r2SCAN+rVV10 run on BrIZr (P6̄m2, No. 187), temperature: 300 finished: share of the heat-carrying phonons' scattering that is by four-phonon collisions at 300 K by the Boltzmann equation in r2SCAN = 4 %, free path beyond which half of the heat is carried at 300 K by the Boltzmann equation in r2SCAN = 65.2 nm
r2SCAN run on NaAl2Ge (I4/mmm) finished: density = 3.15 g/cm³, energy above competing phases = 49 meV/atom, cohesive energy = 3.18 eV/atom, states at Fermi level = 0.18 per eV per atom
r2SCAN run on N₅Sc₃Ti₂ (C2/m, No. 12) finished: ratio of the second-greatest to the greatest of the three principal plasma energies = 0.97, mean ε2 of the transitions between bands from 800 to 2500 nm = 5.8, mean absorption of a small sphere in water from 700 to 1350 nm = 24.7 μm² per μm³, mean absorption of a small sphere in water from 400 to 700 nm = 14.0 μm² per μm³
r2SCAN+rVV10 run on La₃Se₃SnY (Pm3̄m, No. 221) finished: net magnetic moment = 0.00 μB/atom